First-principles data

formula & symmetry & system & method & maximum first-shell Sc–neighbour separation r$_{max}$ [Å] & mean lateral strain ε$_{lat}$ [%] \\
\hline
scandium tantalate (ScTaO$_{4}$) & No. 2 & under uniaxial strain of +1% in the [100] direction & GGA-PBEsol & 2.227 & -0.243 \\